First-principles data

With r2SCAN-D4//ωB97X-D3(BJ), we obtain for the gas-phase dissociative ionization e⁻ + AsMe2(tBu) → AsMe(tBu) + CH3⁺ + 2 e⁻ (remark: not checked against measurements) an Eth (thermochemical, 0 K) of 12.67 eV.

With B2GP-PLYP-D3(BJ)//ωB97X-D3(BJ), we obtain for the gas-phase dissociative electron attachment e⁻ + Fe(iPr-amd)2 → Fe(iPr-amd)⁻ + iPr-amd (iPr-amd: N,N'-diisopropylacetamidinato) (remark: not checked against measurements) an Eth (thermochemical, 0 K) of 4.18 eV.

With r2SCAN-D4//ωB97X-D3(BJ), we obtain for the gas-phase dissociative ionization e⁻ + Nb(iPr)F4 → Nb(iPr)F3 + F⁺ + 2 e⁻ (remark: not checked against measurements) an Eth (thermochemical, 0 K) of 23.11 eV.

Calculations on the gas-phase dissociative electron attachment e⁻ + Sb(NEtMe)2(OH) → Sb(NEtMe)2⁻ + OH with r2SCAN-D4//ωB97X-D3(BJ) (remark: not checked against measurements) yield an Eth (thermochemical, 0 K) of 2.54 eV.

With B2GP-PLYP-D3(BJ)//ωB97X-D3(BJ), we obtain for the gas-phase ion-pair formation e⁻ + In(OH)(Me-amd)2 → In(Me-amd)2⁺ + OH⁻ + e⁻ (Me-amd: N,N'-dimethylacetamidinato) (remark: not checked against measurements) an Eth (thermochemical, 0 K) of 6.96 eV.

Calculations on the gas-phase dissociative ionization e⁻ + P(NMe2)3 → P(NMe2)2 + NMe2⁺ (rearranged) + 2 e⁻ with r2SCAN-D4//ωB97X-D3(BJ) (remark: not checked against measurements) yield an Eth (thermochemical, 0 K) of 8.59 eV.

With PBE0-D3(BJ)//ωB97X-D3(BJ), we obtain for the gas-phase dissociative electron attachment e⁻ + BMe3(thf) → BMe2(thf) + CH3⁻ (thf: tetrahydrofuran) (remark: not checked against measurements) an Eth (thermochemical, 0 K) of 4.14 eV.

Calculations on the gas-phase dissociative ionization e⁻ + Nb(SH)5 → Nb(SH)4⁺ + SH + 2 e⁻ with CCSD(T)//ωB97X-D3(BJ) (remark: not checked against measurements) yield an Eth (thermochemical, 0 K) of 9.35 eV.

Calculations on the gas-phase dissociative ionization e⁻ + V(NMe2)4 → V(NMe2)3 + NMe2⁺ (rearranged) + 2 e⁻ with ωB97M-V//ωB97X-D3(BJ) (remark: not checked against measurements) yield an Eth (thermochemical, 0 K) of 8.64 eV.

Calculations on the gas-phase dissociative ionization e⁻ + BMe3(OMe2) → BMe2(OMe2)⁺ + CH3 + 2 e⁻ with r2SCAN-D4//ωB97X-D3(BJ) (remark: not checked against measurements) yield an Eth (thermochemical, 0 K) of 8.19 eV.

With PBE0-D3(BJ)//ωB97X-D3(BJ), we obtain for the gas-phase electron-impact dissociative ionization e + Cr(C6H6)(CO)3 → Cr(C6H6)(CO)2⁺ + CO + 2e (remark: not checked against measurements; the double hybrid and the other functionals disagree) an Eth (thermochemical, 0 K) of 8.15 eV.

With ωB97M-V//ωB97X-D3(BJ), we obtain for the gas-phase ion-pair formation e⁻ + SbH2(NEt2) → SbH2⁻ + NEt2⁺ (rearranged) + e⁻ (remark: not checked against measurements) an Eth (thermochemical, 0 K) of 5.73 eV.

With B2GP-PLYP-D3(BJ)//ωB97X-D3(BJ), we obtain for the gas-phase dissociative ionization e⁻ + Co(CO)2(NO)(PMe3) → Co(CO)2(PMe3) + NO⁺ + 2 e⁻ (remark: not checked against measurements; spin-contaminated) an Eth (thermochemical, 0 K) of 11.52 eV.

Calculations on the gas-phase dissociative electron attachment e⁻ + La(SiMe3)Cl2 → LaCl2 + SiMe3⁻ with ωB97M-V//ωB97X-D3(BJ) (remark: not checked against measurements) yield an Eth (thermochemical, 0 K) of 1.54 eV.

With CCSD(T)//ωB97X-D3(BJ), we obtain for the gas-phase dissociative ionization e⁻ + GaMe2(NMe3) → GaMe(NMe3)⁺ + CH3 + 2 e⁻ (remark: not checked against measurements) an Eth (thermochemical, 0 K) of 8.11 eV.

With B2GP-PLYP-D3(BJ)//ωB97X-D3(BJ), we obtain for the gas-phase dissociative ionization e⁻ + Ti(SiH3)(NMe2)3 → Ti(SiH3)(NMe2)2 + NMe2⁺ (rearranged) + 2 e⁻ (remark: not checked against measurements) an Eth (thermochemical, 0 K) of 9.62 eV.

With B2GP-PLYP-D3(BJ)//ωB97X-D3(BJ), we obtain for the gas-phase dissociative ionization e⁻ + SbH(tBu)2 → Sb(tBu)2⁺ + H + 2 e⁻ (remark: not checked against measurements) an Eth (thermochemical, 0 K) of 9.74 eV.

With PBE0-D3(BJ)//ωB97X-D3(BJ), we obtain for the gas-phase dissociative electron attachment e⁻ + TeCl(NHtBu) → TeCl + NHtBu⁻ (remark: not checked against measurements) an Eth (thermochemical, 0 K) of 1.61 eV.

With r2SCAN-D4//ωB97X-D3(BJ), we obtain for the gas-phase dissociative ionization e⁻ + Fe(dmbd)(CO)3 → Fe(dmbd)(CO)2⁺ + CO + 2 e⁻ (dmbd: 2,3-dimethylbutadiene) (remark: not checked against measurements; the double hybrid and the other functionals disagree; a ground state's spin is unsure) an Eth (thermochemical, 0 K) of 8.96 eV.

With ωB97M-V//ωB97X-D3(BJ), we obtain for the gas-phase dissociative electron attachment e⁻ + P(OH)(OiPr)2 → P(OiPr)2 + OH⁻ (remark: not checked against measurements) an Eth (thermochemical, 0 K) of 2.78 eV.

Calculations on the gas-phase dissociative ionization e⁻ + Se(NH2)(NEt2) → Se(NEt2)⁺ + NH2 + 2 e⁻ with ωB97M-V//ωB97X-D3(BJ) (remark: not checked against measurements) yield an Eth (thermochemical, 0 K) of 9.71 eV.

With PBE0-D3(BJ)//ωB97X-D3(BJ), we obtain for the gas-phase dissociative ionization e⁻ + PtMe3(NH2) → PtMe3 + NH2⁺ + 2 e⁻ (remark: not checked against measurements) an Eth (thermochemical, 0 K) of 13.58 eV.

With CCSD(T)//ωB97X-D3(BJ), we obtain for the gas-phase ion-pair formation e⁻ + SiF3(OtBu) → SiF3⁻ + OtBu⁺ (rearranged) + e⁻ (remark: not checked against measurements) an Eth (thermochemical, 0 K) of 9.15 eV.

Calculations on the gas-phase dissociative electron attachment e⁻ + V(iPr)Cl3 → V(iPr)Cl2 + Cl⁻ with CCSD(T)//ωB97X-D3(BJ) (remark: not checked against measurements; some of this molecule's thresholds have a large triples correction) yield an Eth (thermochemical, 0 K) of 0.04 eV.